Simulation summary

rhombohedral Al2 N4 Sc1 Y1 (R$\bar{3}$m, no. 166) / rVV10 / m$_{h}$* (harmonic average over directions): 0.465 m_e